Computed values

compound	case	functional	remark	result
zinc-blende ZnS	Zn-site Hf (Hf$_\text{Zn}$)	r2SCAN with HSE06 band edges	spin-orbit coupling matters here, and is left out; less sure for a partly filled d or f shell; the host's gap may be too narrow	transition level above valence band (+2/+1) 2.16 eV; transition level below conduction band (+2/+1) 1.22 eV; transition level above valence band (+1/0) 3.01 eV; transition level below conduction band (+1/0) 0.37 eV
bare C54-TiSi2(001)	Si atom (bonded to H and 3 N) of intact adsorbed SiH(NMe2)3, coverage 0.64 per nm²	PBEsol ΔSCF on r2SCAN+rVV10 geometries	its lab check passed, but had no case like this; the thin slab distorts; the surface is metastable, as it has a lower form; the hole is probably overscreened in this small cell	core-level Si 2p3/2 binding energy (from the Fermi level, calibrated to one measured line) 101.82 eV; core-level Si 2p3/2 binding-energy shift (relative to the substrate's own line) 2.67 eV